DFT results

## (La, Al)-codoped ZrO2 in the antipolar Pbca structure (3.12% and 3.12% cation substitution, respectively, with compensating vacancies at 1.56% of O sites), relaxed lattice parameters and positions (zero stress), one Zr30LaAlO63 SQS, no configurational averaging
HSE06 on r2SCAN+rVV10 geometries results
remark: not checked against measurements
offset of the highest occupied level from that of the polar Pca2_1 phase, aligned at the anions: -0.05 eV
conduction-band offset relative to the polar Pca21 phase (anion-aligned): 0.14 eV

## P42/nmc tetragonal ZrO2, Er on 6.25% of cation sites, compensating O vacancies on 1.56% of O sites, relaxed lattice parameters and positions (zero stress), one Zr30Er2O63 SQS, no configurational averaging
HSE06 on r2SCAN+rVV10 geometries results
remark: not checked against measurements; 4f levels left out
offset of the highest occupied level from that of the polar Pca2_1 phase, aligned at the anions: -0.12 eV
conduction-band offset relative to the polar Pca21 phase (anion-aligned): 0.68 eV

## 12.5 cat.% Y + 6.25 cat.% Ce co-doped tetragonal Hf0.5Zr0.5O2 (P42/nmc) with compensating O vacancies on 3.12% of O sites, relaxed lattice parameters and positions (zero stress), one Hf13Zr13Y4Ce2O62 SQS, no configurational averaging
HSE06 on r2SCAN+rVV10 geometries results
remark: not checked against measurements; the polar phase is strongly distorted; a more distorted form of the stress-free polar phase is lower; the tetragonal cell is distorted, and is tetragonal only on average; nearer to cubic than to tetragonal
offset of the highest occupied level from that of the polar Pca2_1 phase, aligned at the anions: -0.08 eV
conduction-band offset relative to the polar Pca21 phase (anion-aligned): -0.24 eV

## silicon-doped tetragonal-phase ZrO2 (P42/nmc), doping level 6.25% of cation sites, relaxed lattice parameters and positions (zero stress), one Zr30Si2O64 SQS, no configurational averaging
HSE06 on r2SCAN+rVV10 geometries results
remark: not checked against measurements
offset of the highest occupied level from that of the polar Pca2_1 phase, aligned at the anions: -0.12 eV
conduction-band offset relative to the polar Pca21 phase (anion-aligned): 0.18 eV